Q: What does r²SCAN+U give for MgMn2O4 in Imma?
A: The net spin moment is 0.0 Bohr magnetons per atom.
Experiment gives MgMn2O4 (phase not stated) a saturation moment per atom of 0.029 μB (4.2 K, approximate).